Computed values

[PW6B95-D3(BJ)//ωB97X-D3(BJ)] reactant complex (RC) for the abstraction Al(CH₃)₃(g) + OH(g) → Al(CH₂)(CH₃)₂(g) + H₂O(g), doublet spin state (remark: not checked against measurements): H(298 K) − ΣH(free reactants, 298 K) = -221.2 kJ mol⁻¹
[PW6B95-D3(BJ)//ωB97X-D3(BJ)] an intermediate of the gas-phase silylation Rh(EtCp)(chd) + SiH4 → Rh(SiH3)(chd) + EtCpH, singlet, whose only reacting bonds are the old Rh-C and the new Rh-Si; EtCpH: 1-ethylcyclopentadiene, chd: 1,3-cyclohexadiene (remark: not checked against measurements): H(298 K) − ΣH(free reactants, 298 K) = -13.2 kJ mol⁻¹
[PBE0-D3(BJ)//ωB97X-D3(BJ)] product complex for the gas-phase silylation reaction Pt(CH₂CHCH₂)₂ + SiH₄ → Pt(CH₂CHCH₂)(SiH₃) + CH₃CHCH₂, multiplicity: singlet (remark: not checked against measurements): H(298 K) − ΣH(free reactants, 298 K) = -119.1 kJ mol⁻¹
[PBE0-D3(BJ)//ωB97X-D3(BJ)] intermediate in the gas-phase ligand metathesis Ga(C₂H₅)₃ + Al(CH₃)₃ → Ga(C₂H₅)₂(CH₃) + Al(C₂H₅)(CH₃)₂, singlet, with both the reactant and the product bonds (remark: not checked against measurements): H(298 K) − ΣH(free reactants, 298 K) = -67.7 kJ mol⁻¹
[PW6B95-D3(BJ)//ωB97X-D3(BJ)] an intermediate of the gas-phase protolysis Ru(EtCp)(dmpd) + HI → Ru(EtCp)I + Hdmpd, singlet, whose only reacting bonds are the old Ru-C and the new H-C; Hdmpd: 2,4-dimethyl-1,3-pentadiene, dmpd: 2,4-dimethylpentadienyl (remark: not checked against measurements): H(298 K) − ΣH(free reactants, 298 K) = -10.5 kJ mol⁻¹
[PBE0-D3(BJ)//ωB97X-D3(BJ)] pre-reactive complex for CH₃C(O)OH + cyclo-(NHSiH₂NHSiH₂) → CH₃C(O)OSiH₂NHSiH₂NH₂ (gas phase), singlet; second reactant: a molecular model of a silazane ring of two Si; surface modeled: silicon nitride (remark: not checked against measurements; a structure keeps a stray imaginary mode): H(298 K) − ΣH(free reactants, 298 K) = -36.4 kJ mol⁻¹
[PW6B95-D3(BJ)//ωB97X-D3(BJ)] complex of NbHCl₄ with AlH₂Cl formed when NbCl₅ and AlH₃ exchange ligands in the gas phase, multiplicity: singlet (remark: not checked against measurements): H(298 K) − ΣH(free reactants, 298 K) = -173.6 kJ mol⁻¹
[r²SCAN-D4//ωB97X-D3(BJ)] pre-reaction adduct in the vapor-phase ligand substitution NbBr₅ + SiH₃N(CH₃)₂ → Nb(N(CH₃)₂)Br₄ + SiH₃Br, multiplicity: singlet (remark: not checked against measurements): H(298 K) − ΣH(free reactants, 298 K) = -51.7 kJ mol⁻¹